DFT results

diamond cubic Si [Fd-3m], Se on Si's site next to interstitial H, charge 0, spin 1/2, about C3v symmetry by DD-PBE0 on HSE06 geometries (remark: the cell is far too small for this state) => net spin on all the H atoms 0.01 electrons, net spin on all the Se atoms 0.04 electrons, net spin on all the Si atoms 0.95 electrons
ZrSiO4 [I41/amd], (Y_Zr + H_i) complex, charge -1, spin 1/2, about C1 symmetry by DD-PBE0 on HSE06 geometries (remark: this charge is never the stable one) => net spin on all the H atoms 0.02 electrons, net spin on all the O atoms 0.21 electrons, net spin on all the Si atoms 0.02 electrons, net spin on all the Y atoms 0.00 electrons, net spin on all the Zr atoms 0.75 electrons
ordered Hf0.5Zr0.5O2 [Pc], (Ti_Hf + H_i) complex, polar orthorhombic phase, Hf and Zr in alternate (001) planes, charge -2, spin 1/2, about C1 symmetry by DFT-HSE06 => net spin on all the H atoms 0.01 electrons, net spin on all the Hf atoms 0.00 electrons, net spin on all the O atoms 0.06 electrons, net spin on all the Ti atoms 0.92 electrons, net spin on all the Zr atoms 0.01 electrons
monoclinic ZrO2, (Sc_Zr + H_i) complex, charge +1, spin 1/2, about C1 symmetry by DD-PBE0 on HSE06 geometries (remark: a lower, rearranged state exists) => net spin on all the H atoms 0.00 electrons, net spin on all the O atoms 1.04 electrons, net spin on all the Sc atoms -0.01 electrons, net spin on all the Zr atoms -0.03 electrons